First-principles data

Q: What does r²SCAN+rVV10 give for the band of the Si-H stretch of SiH bonded to three Si (2 modes per cell) at the reacting site after the step SiH2Cl2(g) → SiH2Cl* + Cl* (at two bonded surface atoms (bare Si and bare Si)) on otherwise H-terminated Si(110) (1.3 nm² cell) (remark: the product may have lower forms)?
A: The intensity-weighted average harmonic wavenumber is 2173 cm⁻¹, the Morse-estimated fundamental ν_01 is 2094 cm⁻¹ and the harmonic freq. (deuterated, H → D) is 1562 cm⁻¹.